DFT results

| formula | space group | method | result |
|---|---|---|---|
| Cu2SiS3 | Imm2, orthorhombic | MS0 | CBM effective mass 0.42 mₑ |
| PtMnS4 | P2/m, monoclinic | r2SCAN | highest spin moment of any atom 3.205 μ_B |
| MgTeO4 | P2/c, monoclinic | HSE06 | calculated band gap E_g 3.76 eV |
| AlAgYCa | F-43m, cubic | PET-OMat-S (machine-learned potential) | volume 24.8 Å³ per atom |